Computed values

compound; case; method; remark; net number of Cu atoms deposited per unit area per cycle at 100 °C [atoms/nm²]; net number of Cu atoms deposited per unit area per cycle at 200 °C [atoms/nm²]; net number of Cu atoms deposited per unit area per cycle at 300 °C [atoms/nm²]
thermal ALD of copper on copper (111) from the amidinate precursor [Cu(iPr-amd)]2 with SiH(CH₃)₃ as the second reactant; doses: 10 Pa for 2 s then 100 Pa for 10 s, with 5 s purges, iPr-amd: N,N'-diisopropylacetamidinate; a mean-field microkinetic model on optB88-vdW//rev-vdW-DF2 (worse than guessing on published processes); "this model missed its lab check; the precursor already loosens a ligand as it lands; the model has no sink for the precursor's carbon, so any that stays limits growth; unlimited, CVD-like growth from an endless supply of gas"; 15; 440; 8400